Computed values

Calculations on V_Si near the SiO2/4H-SiC(11-20) interface (2.3 Å inside the 4H-SiC as measured from interface 1, site with 4 bonds to C) with TASK (remark: one site in one model; the defect moves or rebonds away from this site; a broken-symmetry spin state; the same calculation in HSE06 missed its lab check) yield a defect level (0/-1) above E_V of 4H-SiC of 2.21 eV.